Simulation summary

With PBEsol+DMFT, we obtain for GaCoMn2 [F-43m, #216] ((111) biaxial strain, ε = +0.8%) a maximum long-time d-shell magnetic moment in the paramagnetic phase of 3.298 Bohr magnetons and a maximum instantaneous local moment of a d shell of 3.518 Bohr magnetons.